DFT results

At the r2SCAN level, cubic intermetallic La5Rh3In2 (I2_13) shows an average atomic basin volume of lanthanum from Bader analysis of 25.1 Å^3, an average atomic basin volume of rhodium from Bader analysis of 28.2 Å^3 and an average atomic basin volume of indium from Bader analysis of 28.1 Å^3.